DFT results

Compound & Space group & System & Functional & Remark & Result \\
\hline
tetragonal ruthenium oxide (RuO2) & P4_2/mnm, #136 & V_O–B complex, B at a site neighboring 4 O & r²SCAN & not checked against measurements; run without spin, though r2SCAN would give the crystal moments & binding energy of interstitial boron to the vacancy excluding ZPE (positive for attraction) 0.12 eV; vacancy trapping energy of interstitial boron with zero-point correction (positive when trapping is favorable) 0.12 eV \\
Ta2N & P-31m & B trapped at a vacancy of Ta, B next to 5 Ta and 2 N & RPBE on rescaled r²SCAN geometries & not checked against measurements; the lowest interstitial has a host atom off its site, which may take a high barrier to reach; in the undisturbed crystal it would dissolve less, bind to vacancies more strongly and perhaps move faster; a site further from the vacancy may bind it more & binding energy of interstitial boron to the vacancy excluding ZPE (positive for attraction) 0.02 eV; energy released when the vacancy captures an interstitial B atom (positive if exothermic, with r²SCAN zero-point correction) 0.04 eV \\
hexagonal titanium aluminum nitride (Ti2AlN) & P6_3/mmc, #194 & V_Al–B complex, B adjacent to 6 Al and 6 Ti & r²SCAN & not checked against measurements & binding energy of interstitial boron to the vacancy excluding ZPE (positive for attraction) 1.81 eV; vacancy trapping energy of interstitial boron with zero-point correction (positive when trapping is favorable) 1.86 eV \\